Crystal  Case  Method  Remark  ΔBE(W 4f7/2) vs. gas-phase WF6 (reference W bonded to 6 F) [eV]
hydroxylated α-Al2O3(0001), with 15.3 bridging OH per nm²  W atom (in Cl4W; bonded to 4 Cl, and to O of the surface) of the adsorbed product of the step O-H* + WCl5 → O-WCl4* + HCl, coverage 0.73 per nm²  HSE06 ΔSCF on r2SCAN+rVV10 geometries  not checked against measurements; the product may have lower forms; less sure, as electrons probably drifted into a level that the hole pulls down; about the mean of a spin-split line; less sure for a transition metal in a compound  -6.98